DFT results

| Compound | Space group | Method | Result |
|---|---|---|---|
| Bi2(CN2)3 | R-3c, no. 167 | r2SCAN meta-GGA | volume 18.0 Å³/atom |
| La6MoSb2 | P-62m, no. 189 | r2SCAN meta-GGA | formation energy -0.60 eV/atom |
| RhCu12Ga3 | P4/mmm, no. 123 | r2SCAN meta-GGA | shear modulus 54 GPa; Young's modulus 145 GPa |
| (2-1-13) NaSc6Hf7N14 surface | R-3, no. 148 | r2SCAN meta-GGA | surface energy 1.81 J/m2 |